According to DFT (r2SCAN), hexagonal YNb₃S₆ (space group P6₃/mcm) (evaluated at temperature T = 600 K) has a lattice thermal conductivity of 5.6 W/(m K), an isotopically pure lattice thermal conductivity of 5.6 W/(m K), a lattice thermal conductivity in 100 nm grains of 3.8 W/(m K), a lattice thermal diffusivity of 2.8 mm²/s, an isochoric heat capacity of 1.98 MJ/(m³ K) and a heat capacity weighted anharmonic linewidth percent of frequency of 1.0.
According to r2SCAN+U, ScGeMoO6 (space group P42nm) (at 300 K) has a lattice thermal conductivity (a) of 11 W/(m K), a lattice thermal conductivity (b) of 11 W/(m K) and a lattice thermal conductivity (c) of 11 W/(m K).
At the DFT (r2SCAN) level, monoclinic Cd₂P₃Cl (space group C2/c) (evaluated at temperature T = 600 K) shows a lattice thermal conductivity of 0.93 W/(m K), an isotopically pure lattice thermal conductivity of 0.93 W/(m K), a lattice thermal conductivity in 100 nm grains of 0.75 W/(m K), a lattice thermal diffusivity of 0.52 mm²/s, an isochoric heat capacity of 1.78 MJ/(m³ K) and a heat capacity weighted anharmonic linewidth percent of frequency of 7.9.
At the r2SCAN+rVV10 level, triclinic Gd₇CoI₁₂ (space group P1) (evaluated at temperature T = 600 K) shows a lattice thermal conductivity (a) of 0.36 W/(m K), a lattice thermal conductivity (b) of 0.36 W/(m K) and a lattice thermal conductivity (c) of 0.37 W/(m K).
At the DFT (r2SCAN) level, monoclinic Mn₂TiS₄ (space group C2/m) (evaluated at temperature T = 300 K) shows a lattice thermal conductivity (a) of 2.2 W/(m K), a lattice thermal conductivity (b) of 3.4 W/(m K) and a lattice thermal conductivity (c) of 2.1 W/(m K).
According to DFT (r2SCAN), orthorhombic La₃BiO₇ (space group Cmcm) (evaluated at temperature T = 300 K) has a lattice thermal conductivity (a) of 2.5 W/(m K), a lattice thermal conductivity (b) of 3.3 W/(m K) and a lattice thermal conductivity (c) of 4.2 W/(m K).
According to DFT (r2SCAN), orthorhombic Ba₂ScGaO₅ (space group Imma) (evaluated at temperature T = 600 K) has a lattice thermal conductivity of 1.8 W/(m K), an isotopically pure lattice thermal conductivity of 1.8 W/(m K), a lattice thermal conductivity in 100 nm grains of 1.6 W/(m K), a lattice thermal diffusivity of 0.69 mm²/s, an isochoric heat capacity of 2.57 MJ/(m³ K) and a heat capacity weighted anharmonic linewidth percent of frequency of 7.8.
According to r2SCAN+rVV10, orthorhombic BaSrAuN (space group Cmcm) (evaluated at temperature T = 300 K) has a lattice thermal conductivity of 1.1 W/(m K), an isotopically pure lattice thermal conductivity of 1.1 W/(m K), a lattice thermal conductivity in 100 nm grains of 0.93 W/(m K), a lattice thermal diffusivity of 0.67 mm²/s, an isochoric heat capacity of 1.57 MJ/(m³ K) and a heat capacity weighted anharmonic linewidth percent of frequency of 5.2.
According to DFT (r2SCAN), hexagonal lithium peroxide (space group P-6m2) (evaluated at temperature T = 300 K) has a lattice thermal conductivity (a) of 5.1 W/(m K), a lattice thermal conductivity (b) of 5.1 W/(m K) and a lattice thermal conductivity (c) of 9.0 W/(m K).
According to r2SCAN+rVV10, cubic cesium potassium antimonide (evaluated at temperature T = 300 K) has a lattice thermal conductivity of 0.54 W/(m K), an isotopically pure lattice thermal conductivity of 0.54 W/(m K), a lattice thermal conductivity in 100 nm grains of 0.45 W/(m K), a lattice thermal diffusivity of 0.51 mm²/s, an isochoric heat capacity of 1.05 MJ/(m³ K) and a heat capacity weighted anharmonic linewidth percent of frequency of 7.2.
According to r2SCAN+U, nickel orthosilicate olivine (evaluated at temperature T = 600 K) has a lattice thermal conductivity of 6.0 W/(m K), an isotopically pure lattice thermal conductivity of 6.1 W/(m K), a lattice thermal conductivity in 100 nm grains of 4.4 W/(m K), a lattice thermal diffusivity of 1.6 mm²/s, an isochoric heat capacity of 3.65 MJ/(m³ K) and a heat capacity weighted anharmonic linewidth percent of frequency of 2.8.
According to DFT (r2SCAN), MgSnP2 (space group I-42d) (at 600 K) has a lattice thermal conductivity of 8.7 W/(m K), an isotopically pure lattice thermal conductivity of 8.9 W/(m K), a lattice thermal conductivity in 100 nm grains of 4.2 W/(m K), a lattice thermal diffusivity of 5.5 mm²/s, an isochoric heat capacity of 1.60 MJ/(m³ K) and a heat capacity weighted anharmonic linewidth percent of frequency of 1.7.
At the DFT (r2SCAN) level, BaZnO2 (space group Cmcm) (at 300 K) shows a lattice thermal conductivity of 4.9 W/(m K), an isotopically pure lattice thermal conductivity of 4.9 W/(m K), a lattice thermal conductivity in 100 nm grains of 3.3 W/(m K), a lattice thermal diffusivity of 2.1 mm²/s, an isochoric heat capacity of 2.33 MJ/(m³ K) and a heat capacity weighted anharmonic linewidth percent of frequency of 3.1.
According to r2SCAN+U, orthorhombic MgVO₃ (space group Cmcm) (evaluated at temperature T = 300 K) has a lattice thermal conductivity (a) of 14 W/(m K), a lattice thermal conductivity (b) of 10 W/(m K) and a lattice thermal conductivity (c) of 14 W/(m K).
At the r2SCAN+U level, AlCr2VO6 (space group R3) (at 600 K) shows a lattice thermal conductivity of 11 W/(m K), an isotopically pure lattice thermal conductivity of 11 W/(m K), a lattice thermal conductivity in 100 nm grains of 7.8 W/(m K), a lattice thermal diffusivity of 2.8 mm²/s, an isochoric heat capacity of 3.94 MJ/(m³ K) and a heat capacity weighted anharmonic linewidth percent of frequency of 1.8.
At the r2SCAN+rVV10 level, monoclinic BSF (space group P2₁/m) (evaluated at temperature T = 300 K) shows a lattice thermal conductivity (a) of 0.70 W/(m K), a lattice thermal conductivity (b) of 18 W/(m K) and a lattice thermal conductivity (c) of 1.4 W/(m K).